Within r2SCAN+rVV10, an isolated slab with 6 metal-atom layers built from bulk antipolar Pbca HfO2 in the (001) orientation (Miller indices referred to a 10.0 × 5.2 × 5.0 Å cell, NH substituted for O, 2 per 52 Å² surface cell on each side) (remark: not checked against measurements) is found to have a mean surface M–(μ_4-N) bond distance of 2.11 Å, an average q_Bader of surface N bound to 4 cations of -1.67 e, an average bond length of surface NH2 bridging 2 metal atoms of 2.27 Å, a mean Bader charge q_B of surface NH2 species shared by 2 metal centres of -0.61 e, a mean surface M–(μ_2-O) bond distance of 1.99 Å and an average q_Bader of surface O bound to 2 cations of -1.27 e.
an isolated slab with 5 metal-atom layers built from bulk ferroelectric Pca21 ZrO2 in the (111) orientation (polar axis: c, surface substitution: O by NH, 4 per face, cell area: 46 Å²) was studied in r2SCAN+rVV10 (remark: not checked against measurements), where its mean bond length of N bound to 4 cations (inside the film) equals 2.12 Å and its mean Bader charge of N bound to 4 cations (inside the film) equals -1.66 e.
Within r2SCAN+rVV10, an isolated slab with 8 metal-atom layers built from bulk ferroelectric Pca21 Hf0.5Zr0.5O2 in the (110) orientation (1:1 replacement of O with NH on both faces, 3 per face per 37 Å² cell, Hf and Zr occupying alternate planes, polar along c) (remark: not checked against measurements) is found to have a mean bond length of N bound to 4 cations (inside the film) of 2.15 Å and a mean Bader charge of N bound to 4 cations (inside the film) of -1.70 e.
a free-standing (0001) film of 7 cation layers cut from wurtzite (P63mc) AlN (2×2 cell, with 3 × (OH⁻ added on the positive face and H⁺ added on the negative face) per 33 Å² cell) was studied in r2SCAN+rVV10 (remark: not checked against measurements), where its average bond length of 4-fold coordinated N at the positive polar surface equals 1.91 Å, its mean Bader charge of 4-coordinate nitrogen at the positively polarised face equals -2.37 e, its average cation–NH bond length for 3-fold coordinated NH on the positive polar surface equals 2.01 Å, its mean q_Bader of NH bound to 3 cations (P+ surface) equals -1.57 e, its average cation–NH2 bond length for 2-fold coordinated NH2 on the positive polar surface equals 2.02 Å and its mean q_Bader of NH2 bound to 2 cations (P+ surface) equals -0.82 e.